Calculated properties

Compound & Symmetry & Method & Calculated band gap E_g [eV] \\
\hline
Ti3MoAl2 & Cmmm & r2SCAN meta-GGA & 0.0 \\
TaWO4 & Pmn21 & r2SCAN+U & 0.0 \\